{"compound": "monoclinic CaMnHgP2", "space_group": "P2_1/m", "method": "r2SCAN+rVV10", "density ρ [g/cm^3]": 5.74, "E_coh per atom [eV per atom]": 3.42}
{"compound": "tetragonal ZrSnTe", "space_group": "P4/nmm", "experiment": "density = 7.826 g/cm³ (tetragonal, calculated from X-ray cell)", "method": "r2SCAN+rVV10", "density ρ [g/cm^3]": 7.68, "ΔE vs. competing phases [meV per atom]": -51, "E_coh per atom [eV per atom]": 4.77, "total DOS at the Fermi energy [per eV per atom]": 0.20}
{"compound": "orthorhombic CaCo2PtO6", "space_group": "Cmmm", "method": "r2SCAN", "formation energy from the elements [eV per atom]": -1.48}
{"compound": "cubic AlPO4", "space_group": "I-43d", "method": "r2SCAN+rVV10", "ΔE vs. competing phases [meV per atom]": 27}
{"compound": "BP", "space_group": "R3m", "experiment": "BP (zincblende, F-43m): electron mass = 0.67 m_e (300 K)", "method": "r2SCAN", "electron density-of-states effective mass [m₀]": 1.62, "electron effective mass in the lightest direction [m₀]": 0.24, "heaviest principal electron mass [m₀]": 1.18, "CB to CB+1 separation ΔE at the CBM k-point [eV]": 1.12, "hole DOS mass [m₀]": 0.738, "smallest principal effective mass of holes [m₀]": 0.358}
{"compound": "hexagonal LaF3", "space_group": "P6_3/mmc", "method": "PBEsol", "magnetization M [Bohr magnetons per atom]": 0.00}
{"compound": "orthorhombic Li2CaGeO4", "space_group": "Pmn2_1", "method": "r2SCAN", "formation energy from the elements [eV per atom]": -2.44}
{"compound": "tetragonal MnBr2", "space_group": "I-42d", "method": "r2SCAN+U+rVV10", "electron density-of-states effective mass [m₀]": 0.46, "minimum interband spacing to the next-higher band over near-edge electron states [eV]": 0.28, "electron effective mass in the lightest direction [m₀]": 0.47, "heaviest principal electron mass [m₀]": 0.51, "CB to CB+1 separation ΔE at the CBM k-point [eV]": 0.36, "hole DOS mass [m₀]": 11.01}